hafnium diboride (space group P6/mmm), one added atom of tungsten, having taken the site of one B, which it pushed off / DFT-r2SCAN / magnetic moment on the W atom 0 μ_B / relaxation volume 31.8 Å3 / closest W-B contact 1.98 Å / closest W-Hf contact 2.50 Å